First-principles data

Task: estimate the DFT-r2SCAN result for the (001) surface plane of SrCu2S2 (space group No. 62) (SrS-terminated, with Cu beneath, from the bulk band edges).
Answer: conduction band minimum below the vacuum level 1.87 eV

Task: estimate the r²SCAN with HSE06 band edges result for a N-on-O substitution in Nb2O2(Se2O5)(SeO3)2 (space group No. 7) (Wyckoff position 2a (0.18, 0.01, 0.05)).
Answer: trap level Et − Ev (+3/+2) 0.77 eV and trap depth Ec − Et (+3/+2) 2.95 eV

Task: estimate the r²SCAN+rVV10 result for Ta2PdSe2S4 (space group No. 12).
Answer: formation energy per atom -0.91 eV per atom

Q: What does DFT-HSE06 give for a Sr-on-Hf substitution neighboring a F-on-O substitution in HZO (space group No. 7) (atomically ordered alloy) (remark: the host may rearrange around F_O–Sr_Hf(+2); the host may rearrange around Sr_Hf(+1))?
A: The binding energy (positive if bound) for F_{O}^+1 + Sr_{Hf}^+1 → (F_{O}–Sr_{Hf})^+2 is 0.38 eV.

Q: What does DFT-HSE06 give for the (110) surface plane of GST124 (space group No. 55) (Sb-terminated, with 2 Te beneath, from the bulk band edges)?
A: The conduction band minimum below the vacuum level is 4.12 eV.

Q: What does DFT-HSE06 give for the (021) surface plane of Sc2Te5O13 (space group No. 2) (terminated by 2 O, with Sc2Te3O7 beneath, from the bulk band edges)?
A: The conduction band minimum below the vacuum level is 2.87 eV.

Q: What does DFT-r2SCAN give for the (010) surface plane of La2Mg4RhIr (space group No. 38) (La2Mg4RhIr-terminated, with La2Mg4RhIr beneath)?
A: The surface energy σ is 0.97 J m-2.

Task: estimate the r²SCAN+rVV10 result for InSbO3 (space group No. 148).
Answer: E_exfol 14.8 meV/Å^2, exfoliation energy 37 meV atom⁻¹ and monolayer ionization potential 5.80 eV

Q: What does r²SCAN+rVV10 give for the (001) surface plane of SrLaGaS4 (space group No. 11) (Sr-terminated, with S beneath, from the bulk band edges)?
A: The VBM depth below vacuum is 3.78 eV.

Task: estimate the r²SCAN with HSE06 band edges result for a Ti-on-Al substitution in BeAl2SiN4 (space group No. 121) (growth conditions giving the lowest defect formation energy) (remark: further charges may be stable).
Answer: defect formation energy of the +1 charge state for EF at the valence band edge -1.43 eV

Q: What does r²SCAN+U give for a random mixed crystal of NixCa1−xNb2O6 (x = 0.917) (space group No. 60)?
A: The volume is 11.3 Å³/atom.

Task: estimate the DFT-HSE06 result for a Cl-on-O substitution in Hf3ZrO8 (space group No. 2) (atomic position 2i: 0.43, 0.35, 0.83) (remark: further charges may be stable).
Answer: trap level Et − Ev (+1/0) 4.86 eV and trap depth Ec − Et (+1/0) 0.65 eV